a free-standing (101) film of 5 cation layers cut from tetragonal (P42/nmc) HfO2, indexed on a 3.6 × 3.6 × 5.2 Å cell, 1×2 cell, bare
functional: r2SCAN+rVV10
remark: not checked against measurements; it may have no barrier to the lower form; only metastable
⟨q_Bader⟩ of cations in cation layer 1 (surface layer = 1, average of both faces): 2.65 e
⟨q_Bader⟩ of cations in cation layer 2 (surface layer = 1, average of both faces): 2.68 e
⟨q_Bader⟩ of cations in cation layer 3 (surface layer = 1, average of both faces): 2.68 e

vacuum-separated ZrO2 (110) slab containing 6 cation layers and constructed from the monoclinic structure (space group P21/c), clean slab
functional: r2SCAN+rVV10
remark: not checked against measurements
⟨q_Bader⟩ of cations in cation layer 1 (surface layer = 1, average of both faces): 2.59 e
⟨q_Bader⟩ of cations in cation layer 2 (surface layer = 1, average of both faces): 2.65 e
⟨q_Bader⟩ of cations in cation layer 3 (surface layer = 1, average of both faces): 2.66 e